* slab model of the tetragonal HfO$_2$ (101) surface (P42/nmc, free-standing, 6 cation layers), indexed on a 3.6 × 3.6 × 5.2 Å cell, bare, doped with 1 Zr for Hf per 45 Å² cell, dopants in the outermost cation layer: r2SCAN+rVV10 (remark: not checked against measurements; the doped film is only metastable; the k-mesh can miss a band edge) vacuum level on the side nearer the dopants minus the valence band edge energy 7.13 eV, ionization energy (IE) on the side opposite the dopants 7.16 eV, depth of the conduction band minimum below the vacuum level of the face near the dopants 2.62 eV, E$_{vac}$ − E$_{CBM}$ at the far surface 2.65 eV, calculated electronic band gap (counting any surface states) 4.5 eV
* isolated ZrO$_2$(111) slab of 3 cation planes built from the cubic P$\bar{4}$3m phase, bare, held to its symmetry: r2SCAN+rVV10 (remark: not checked against measurements; keeps its phase only while its symmetry is held; the k-mesh can miss a band edge) higher of the two faces' vacuum levels minus the valence band edge energy 7.06 eV, surface ionization potential on the side where the vacuum level lies lower 7.01 eV, electron affinity of the surface with the higher vacuum level 2.86 eV, electron affinity E$_{ea}$ of the termination with the lower vacuum energy 2.81 eV, calculated electronic band gap (counting any surface states) 4.2 eV
* polar o-HfO$_2$ (100) (bulk Pmn2_1, free-standing slab, 12 cation layers), indexed on a 3.4 × 5.1 × 3.8 Å cell, bare: one-shot HSE06 on r2SCAN+rVV10 orbitals and geometries (remark: not checked against measurements; the k-mesh can miss a band edge) IP (average of both sides) 6.38 eV, depth of the conduction band minimum below the vacuum level, averaged over both faces 1.65 eV, calculated electronic band gap (counting any surface states) 4.7 eV